Rb2In3 [I4/mmm, no. 139], (101) surface, top layer Rb, then In | r²SCAN | computed energy gap at the surface 0.00 eV
NaNbN2 [R-3m, no. 166], (10-11) surface, top layer a half-occupied layer of Na, then N | r²SCAN | computed energy gap at the surface 1.32 eV
SbO2 [Pnna, no. 52], (011) surface, top layer 0.5 O (out of 2 O), then a half-occupied layer of Sb, 1.5 O (out of 2 O) and Sb | r²SCAN | computed energy gap at the surface 2.24 eV
Mg2Mn(PO4)2 [P2_1/c, no. 14], (13-1) surface, top layer O, then O, O and O | r²SCAN+U | computed energy gap at the surface 2.87 eV
ZnSO4 [Cmcm], (112) surface, ending in O over O and O | r²SCAN | computed energy gap at the surface 4.54 eV
4H-ZnS, (21-30) surface, top layer a half-occupied layer of Zn2S2, then ZnS | r²SCAN | computed energy gap at the surface 2.74 eV
Bi3InSn2Se8 [C2/m], (100) surface, ending in Sn over 2 Se | r²SCAN+rVV10 | computed energy gap at the surface 0.20 eV
In3PS3 [Pmn2_1, no. 31], (010) surface, top layer InS, then S, InS and InP | r²SCAN+rVV10 | computed energy gap at the surface 0.93 eV